Simulation summary

- zinc silicon phosphide [P-4m2]: HSEsol calculated bandgap energy 1.39 eV [measured: ZnSiP2 (chalcopyrite, I-42d): band gap 2.1 eV]
- Ag<sub>4</sub>Mg<sub>2</sub>SmNd [P4/mmm]: DFT-PBE modulus of rigidity (G) 4 GPa, E 11 GPa
- BeNa<sub>2</sub>Ge<sub>3</sub> [Pmma]: r2SCAN+rVV10 density 3.57 g/cm^3, cohesive energy (E<sub>coh</sub>) 3.14 eV atom⁻¹, density of states at the Fermi level 0.10 per eV per atom
- ScRbSe<sub>2</sub> [R-3m]: DFT-PBE volume per atom 28.0 A^3/atom
- ZrLi<sub>2</sub>Br<sub>4</sub>Cl<sub>2</sub> [C2/c]: DFT-r2SCAN density 3.37 g/cm^3, formation energy ΔE<sub>cp</sub> relative to the most competing phases 7 meV/atom, cohesive energy (E<sub>coh</sub>) 3.68 eV atom⁻¹
- Co3Ni2Cu [P-3m1]: r2SCAN+rVV10 density 9.29 g/cm^3, cohesive energy (E<sub>coh</sub>) 4.80 eV atom⁻¹, density of states at the Fermi level 0.81 per eV per atom
- NaRuF6 [R-3, #148]: DFT-r2SCAN volume per atom 14.6 A^3/atom
- Cs2BaSrI6 [R3]: r2SCAN+rVV10 net magnetization 0.00 μB per atom
- C14 FeBe2 [P63/mmc], no spin: DFT-r2SCAN ΔH<sub>f</sub> 0.00 eV atom⁻¹
- α-lithium aluminum oxide: evGW0 from r2SCAN smallest direct gap from eigenvalue self-consistent GW0 10.55 eV
- BeThC [Cmcm]: rev-vdW-DF2 density 8.51 g/cm^3, formation energy ΔE<sub>cp</sub> relative to the most competing phases 31 meV/atom, density of states at the Fermi level 0.40 per eV per atom
- NaSbO<sub>4</sub>H<sub>2</sub> [Pnc2]: r2SCAN+rVV10 volume per atom 9.8 A^3/atom
- Tl2NiSbO5 [P1]: the learned potential PET-OMATPES, at its own relaxed structure and not DFT's V<sub>0</sub> (MLIP-relaxed structure) 15.80 A^3/atom, MLIP formation energy (MLIP-relaxed structures) -1.154 eV atom⁻¹, ML-potential decomposition energy (negative if stable, all structures relaxed with the same potential) 51 meV/atom
- Ag<sub>3</sub>F [R-3m], treated as non-magnetic: DFT-r2SCAN density 9.25 g/cm^3, cohesive energy (E<sub>coh</sub>) 3.00 eV atom⁻¹, density of states at the Fermi level 0.154 per eV per atom
- PbHgF6 [R-3]: DFT-PBE net magnetization 0.00 μB per atom
- V<sub>2</sub>BO<sub>4</sub> [Pnma]: DFT-r2SCAN maximum magnetic moment on an individual atom 1.95 μ_B, magnetisation μ<sub>0M</sub> 0.01 T, magnitude of the spin polarisation of the Fermi-level density of states 73 %, magnetic energy difference ΔE = E<sub>other</sub> − E<sub>FM</sub> (lowest-energy other order) -37 meV per magnetic atom